DFT results

| Crystal | Space group | Theory | Result |
|---|---|---|---|
| Mg2Cd3Se5 | Cmc2_1 | TASK | calculated band gap 3.10 eV |
| 1T'-TaTe2 | C2/m | r2SCAN+rVV10 | plasma frequency along a 1.44 eV; plasma frequency along b 3.42 eV; plasma frequency along c 1.46 eV; highest plasma frequency of any direction 3.42 eV |